Simulation summary

crystal & symmetry & system & functional & remark & result \\
\hline
the reaction Ru(dmbd)(CO)3* → Ru(CH3C(CH2)C(CH2)CH2)(CO)3* + H* on Al-terminated RuAl(100) precovered with 1.2 dmbd per nm² & - & 1.61 nm² cell, dmbd: 2,3-dimethylbutadiene & optB88-vdW//rev-vdW-DF2 & the same calculation in rev-vdW-DF2 missed its lab check on clean surfaces' barriers; the barrier may be far too high, as the path may not begin at the reactant's lowest pose & activation energy from the adsorbed reactant 1.55 eV \\
α-cristobalite SiO2(101) with 4.9 single silanols per nm² & - & reaction Hf-O-H* + ZrCl4 → Hf-O-ZrCl3* + HCl (next cycle's ligand exchange; following O-H* + HfCl4 → O-HfCl3* + HCl and then O-HfCl3* + H2O → O-HfCl2(OH)* + HCl and then O-HfCl2(OH)* + H2O → O-HfCl(OH)2* + HCl and then O-HfCl(OH)2* + H2O → O-Hf(OH)3* + HCl; the grafted Hf is bonded to one O and one OH of the surface), 1.63 nm² cell & rev-vdW-DF2//r2SCAN+rVV10 & r2SCAN+rVV10 missed its lab check on barriers; a lower path may exist & E_a (relative to the adsorbed state) 1.05 eV; overall energy barrier including desorption (largest rise from any state to a later one) 1.25 eV \\
Pt(111) (clean surface) & - & Cl atom (bonded to 3 Pt of the surface; one of 2 alike) of the adsorbed product of the step SiH2Cl* → SiH2* + Cl* (earlier: SiH2Cl2 dissociates at its bond to Cl), coverage 0.94 per nm² & RPBE ΔSCF on r2SCAN+rVV10 geometries & its lab check passed, but had no case like this; the program warned about the relaxation's electronic state; the product may have lower forms & Cl 2p3/2 binding energy (referenced to the Fermi level, calibrated to one measured line) 198.34 eV \\
aluminum nitride & - & substitutional calcium impurity at the aluminum site, charge 0, spin 1/2, about Cs symmetry, nucleus: Al with 4 N at 1.86 to 1.90 Å, 1.9 Å from the atom with the most spin, mean of 2 alike & DFT-HSE06 & the isotropic part lacks core polarization & ²⁷Al Fermi contact coupling A_iso -27.7 MHz; ²⁷Al dipolar hyperfine coupling b (A_∥ = a_iso + 2b) 0.84 MHz \\
pristine C54 TiSi2(001) & - & C atom (bonded to 3 H and N; one of 4 alike) of intact adsorbed Hf(NEtMe)4, coverage 0.64 per nm² & PBEsol ΔSCF on r2SCAN+rVV10 geometries & its lab check passed, but had no case like this; the thin slab distorts; the surface is metastable, as it has a lower form & C 1s binding energy (referenced to the Fermi level, calibrated to one measured line) 285.51 eV \\
cobalt & P63/mmc, No. 194 & unsupported 2.38-nm-thick nanosheet with (0001) faces, made, 12 atomic layers, 300 K, current along [11-20] & r2SCAN on rescaled PBEsol geometries & not checked against measurements & width-normalized ballistic conductance 31.6 G₀/nm; G_ballistic/A 1.02 ×10¹⁵ S/m²; Sharvin conductance per unit area relative to the bulk value 0.962; ratio of electrical conductivity to that of the bulk for a common constant relaxation time 1.02; majority-spin fraction of the ballistic conductance 55 % \\
tantalum & P42/mnm, No. 136 & hydrogen at an interstitial site, most stable site, H next to 4 Ta & DFT-r2SCAN & - & lowest of the three local vibrational mode energies of H (host atoms fixed) 132 meV; H LVM energy (middle of 3 modes, fixed host) 157 meV; highest vibrational mode energy ħω of H (host atoms fixed) 167 meV \\
Ir(hfac)(CO)2 adsorbed on Ir(211) precovered with 7.7 CO per nm² & - & 1.82 nm² cell, hfac: hexafluoroacetylacetonate & rev-vdW-DF2 & this method missed its lab check on clean surfaces; it may split as it lands & ΔE_ads (negative for stable adsorption) -1.40 eV \\